Calculated properties

crystal & symmetry & method & result \\
\hline
Rb4SnO3 & P-1 & DFT-PBE & density 3.85 g/cm³; energy above competing phases -20 meV/atom; cohesive energy 3.22 eV/atom \\
KNaF$_{2}$ & Fd-3m & DFT-HSE06 & computed least direct gap 8.33 eV \\